Computed values

Q: What does GGA-PBEsol give for trigonal ordered Cd0.5Zn0.5O (P3m1, #156) (-1.5% uniaxial deformation along [0001])?
A: The mean transverse strain is 0.650 %.

Task: estimate the PBE+D2 result for rhombohedral Sn2Ag2C3 (R3m, #160) (remark: doubtful: it includes the strain energy of another functional's geometry).
Answer: formation energy 1.07 eV/atom

Q: What does MACE-MPA-0 (machine-learned potential) give for HfZrN (Cmmm) (-1.6% biaxial strain in the (100) plane)?
A: The volume is 15.6 Å³/atom.

Q: What does GFN1-xTB (tight binding) give for monoclinic ordered Sn0.3Ge0.4Si0.3 (Cm, #8)?
A: The volume is 25.9 Å³/atom.

Task: estimate the HSE06@PBE result for K5NaSe3 (P-62m) (at 6 GPa).
Answer: calculated smallest direct gap 1.977 eV

Q: What does DFT-LDA give for rhombohedral InLiPI (R3m, #160)?
A: The electron effective mass is 0.40 m_e.

Q: What does HSE06 hybrid DFT give for trigonal AlIn2As3 (P3m1, #156) (at the lattice parameters of In2AlSb3) (remark: doubtful: the run may have ended in a false, metastable or unconverged electronic or spin state)?
A: The calculated smallest direct gap is 0.170 eV.

Task: estimate the RPBE result for rhombohedral ZnMgSiGeO6 (R3, #146) (+1% [0001] uniaxial strain, lateral dimensions fixed).
Answer: electron effective mass 0.32 m_e

Q: What does GGA-PBE give for hexagonal CrN (P63/mmc, #194) (at the lattice parameters of MoN)?
A: The density of states within about 0.2 eV of the Fermi level is 0.912 states/eV per atom, the spin polarisation near the Fermi level is 24.11 % and the largest spin moment on one atom is 0.714 μB.
In the lab, unstrained CrN (phase not stated) shows an ordered moment of 2.36 μB (for Cr, 4.2 K, low-temperature distorted phase, neutron diffraction).

Q: What does r2SCAN meta-GGA give for tetragonal Cu2Mg3O4Cl2 (I4/mmm, #139) (P = 12 GPa)?
A: The change in volume is -15.88 %.

Task: estimate the EAM (force field) result for NiPtAg2Cu4 (P4/mmm) (+2.4% biaxial strain in the (001) plane, other dimensions held).
Answer: energy relative to the unstrained cell 10.66 meV/atom and mean in-plane stress, positive in tension 5.040 GPa

Task: estimate the GGA-PBE result for rhombohedral Sn3ZrTe8 (R-3m, #166).
Answer: calculated band gap 0.00 eV